Simulation summary

Formula & Symmetry & Case & Method & Remark & Surface energy per unit area [J m-2] \\
\hline
InTeS & P2₁/c & (111̄) face & r²SCAN+rVV10 & - & 0.36 \\
YCo₂B₂ & I4/mmm & (105) face, nonmagnetic calculation & DFT (r2SCAN) & - & 2.30 \\
Sr2NiCu & P63/mmc & (0001) surface, no spin & r²SCAN+rVV10 & - & 0.36 \\
ordered chalcopyrite zinc tin diphosphide & - & (100) face & r²SCAN+rVV10 & - & 0.97 \\
Mg2MnF6 & P-31m & (10-11) surface & r²SCAN+U & - & 0.65 \\
ordered CdTe₀.₈Se₀.₂ & R3m & (112̄3) face & r²SCAN+rVV10 & - & 0.45 \\
Ni₂GaAs & P2₁/c & (210) face, nonmagnetic calculation & DFT (r2SCAN) & - & 1.19 \\
Sc3RhO6 & R-3 & (21-31) surface & DFT (r2SCAN) & may be polar & 1.60 \\
thulium cobaltite & Pnma & (100) face, nonmagnetic calculation & r²SCAN+U & - & 2.00 \\
HfVW & Imma & (121) face & DFT (r2SCAN) & - & 2.68 \\
Ti₁₀Ga₃Sb₃ & Fmm2 & (135) face & DFT (r2SCAN) & - & 1.72 \\
ZrAsS & P4/nmm & (211) face & r²SCAN+rVV10 & - & 0.70 \\